compound  space group  theory  result
indium aluminum sulfide InAlS$_{3}$  R3c  MACE-MPA-0 (machine-learned potential)  elastic constant C44 25.19 GPa; highest zone-centre vibration of the computed cell 329.4 cm⁻¹; Poisson's ratio (Hill average) 0.327; longitudinal speed of sound in a polycrystal 5.553 km/s; transverse speed of sound in a polycrystal 2.818 km/s; elastic Debye temperature 347.3 K
tantalum niobium carbide TaNb$_{2}$C$_{3}$  P$\bar{3}$m1  PET-OMat-S (machine-learned potential)  elastic constant C44 199.9 GPa; Poisson's ratio (Hill average) 0.263; longitudinal speed of sound in a polycrystal 7.243 km/s; transverse speed of sound in a polycrystal 4.106 km/s; elastic Debye temperature 604.5 K